SCAN predicts that substitutional calcium on the sodium site in NaO4I (C2/c) (site fraction 1/4) (remark: doubtful: it includes the strain energy of another functional's geometry) has a substitution energy E_sub of -3.31 eV.
TM predicts that substitutional chlorine on the selenium site (next to 3 W) in TaWS2Se2 (R3m) (site fraction 1/8) (remark: doubtful: it includes the strain energy of another functional's geometry) has a substitution energy E_sub of 0.65 eV.
r2SCAN+D3(BJ) predicts that substitutional zinc on the boron site (next to 1 F and 3 O) in BiB2O4F (P3_2) (site fraction 1/6) has a substitution energy E_sub of 5.13 eV.
WC gives substitutional phosphorus on the oxygen site (site 2 of 3) in barium metavanadate (C2/m) (site fraction 1/36) (remark: doubtful: it includes the strain energy of another functional's geometry) a substitution energy E_sub of 5.47 eV.